Simulation summary

Formula, Symmetry, System, Functional, Remark, Result
tetragonal Pd6CuGa, P4/mmm, "neutral copper on the palladium site (site 1 of 2), 32-atom cell", r2SCAN, -, electronic DOS in a window of about ±0.4 eV centered on the Fermi energy 0.817 states/eV per atom
hexagonal RuAl6Si2, P-62m, "(10-10) face, 17.5 Å film", HISS, -, theoretical bandgap 0.00 eV
trigonal Sr2AuIn6, P-3m1, -, PBEsol, -, electronic DOS in a window of about ±0.4 eV centered on the Fermi energy 0.510 states/eV per atom
hexagonal Bi, P63/mmc, "(10-10) face, 9.3 Å film", PBEsol, doubtful, electronic DOS in a window of about ±0.2 eV centered on the Fermi energy 0.265 states/eV per atom
orthorhombic YNbN2O, Pmc21, "(010) face, 6.2 Å film", r2SCAN, -, theoretical smallest valence-to-conduction band gap at the same k-point 2.201 eV
monoclinic Au6Cu2Ga, C2/m, "neutral gold on the copper site, 36-atom cell", HISS, -, electronic DOS in a window of about ±0.4 eV centered on the Fermi energy 0.221 states/eV per atom
monoclinic Y2Zr2N3, C2/m, "(001) face, 16.6 Å film", PET-OMat-S (machine-learned potential), -, surface energy per unit area 1.26 J m⁻²
Co2Ni3As2, -, "(010)-oriented slab, about 11 Å thick (on the ordered crystal's own axes), with Ru for the outermost Co", r2SCAN, "doubtful: a missing or small moment may come from starting with too little spin, or none", work function 4.45 eV
orthorhombic CaNbO3, Pnma, -, BLYP, -, electronic DOS in a window of about ±0.4 eV centered on the Fermi energy 0.359 states/eV per atom
orthorhombic LaZrNO2, Pnma, "neutral nitrogen self-interstitial, 40-atom cell", PBEsol, -, total spin moment per cell 1 Bohr magnetons; largest on-site spin moment 0.203 Bohr magnetons
monoclinic Y6ZnSe5, C2/m, -, PBEsol, without LO-TO splitting, highest optical phonon frequency at Γ 207 cm⁻¹
hexagonal LaCu3Ge2, P63/mmc, "(10-10) face, 3.5 Å film", HSE12, doubtful: it includes the strain energy of another functional's geometry, surface energy per unit area 1.14 J m⁻²
tetragonal Y6ZnGeN8, P-42m, "neutral nitrogen monovacancy (next to 1 Ge), 32-atom cell, from the pure elements", PBEsol, doubtful, energy of formation 2.39 eV
orthorhombic TiTaAl4, Cmcm, "(010) face, 12.2 Å film", HSE06, -, work function 4.13 eV
tetragonal La5Ag4Sn, P4/mmm, -, HSE06, -, theoretical bandgap 0.00 eV
tetragonal Hf5Te4, I4/m, "substitutional scandium impurity at the hafnium site (13-fold site), 1 in 15", r2SCAN, -, electronic DOS in a window of about ±0.4 eV centered on the Fermi energy 0.584 states/eV per atom
orthorhombic PNO, I212121, "substitutional antimony impurity at the phosphorus site, 1 in 12", HSE06, -, theoretical largest gap near E_F 4.662 eV; theoretical ε(lowest unoccupied) − ε(highest occupied) 4.662 eV
W2Ru5Ir, I4/mmm, "Pt substituting for Ir, 1 in 4", LAK, -, electronic DOS in a window of about ±0.4 eV centered on the Fermi energy 0.723 states/eV per atom
monoclinic TiNi2ZnAl4, C2/m, "substitutional tungsten impurity at the titanium site, 1 in 4", r2SCAN, -, electronic DOS in a window of about ±0.4 eV centered on the Fermi energy 0.327 states/eV per atom
chalcopyrite AgAlS2, -, -, GAM, -, bulk modulus B 55 GPa
tetragonal Au2Ag, I4/mmm, -, HSE06, doubtful, electronic DOS in a window of about ±0.4 eV centered on the Fermi energy 0.244 states/eV per atom
trigonal ScCu8Sn3, P3m1, "neutral tin on the copper site (site 2 of 4), 36-atom cell, from the pure elements", PBEsol, -, energy of formation 0.87 eV
tetragonal Ta3WRu2, P4/mmm, -, HISS, -, theoretical bandgap 0.00 eV
rhombohedral NbCo2Ni, R-3m, -, PBEsol, without LO-TO splitting, highest optical phonon frequency at Γ 294 cm⁻¹
Sr6GeN2, C2/m, -, PET-OMat-S (machine-learned potential), -, mean atomic volume 32.0 A^3/atom
cubic Co3Al, Fm-3m, "substitutional iridium impurity at the cobalt site (next to 4 Al and 4 Co), 1 in 24", SOGGA, -, electronic DOS in a window of about ±0.4 eV centered on the Fermi energy 1.195 states/eV per atom; spin polarisation in the vicinity of the Fermi level -65.24 %; total spin moment per cell 32.18 Bohr magnetons; largest on-site spin moment 1.734 Bohr magnetons
Lu2Au2In, P4/mbm, "(100) surface, 11.6 Å film", HISS, -, theoretical bandgap 0.00 eV
tetragonal AgInGeS4, I-4, "substitutional lead impurity at the indium site, 1 in 5", r2SCAN+rVV10, -, total spin moment per cell 1 Bohr magnetons; largest on-site spin moment 0.140 Bohr magnetons
LaYO4, Cm, -, PBEsol, -, electron effective mass m* 1.23 m_e
MgCdZn3O5, Cm, "neutral Cd-on-Zn antisite (site 3 of 3), 30-atom cell", r2SCAN, -, theoretical largest gap near E_F 1.115 eV; theoretical ε(lowest unoccupied) − ε(highest occupied) 1.115 eV
hexagonal perovskite BaNiO3, -, "substitutional beryllium impurity at the nickel site, 1 in 6", r2SCAN, doubtful: the result may have an error that comes from the set-up or the analysis, mean dopant–neighbour distance over the 6 closest atoms 1.867 angstrom
orthorhombic ordered ZnS0.5Se0.375Te0.125, Pmm2, -, r2SCAN+rVV10, -, theoretical largest gap near E_F 1.387 eV; theoretical ε(lowest unoccupied) − ε(highest occupied) 1.387 eV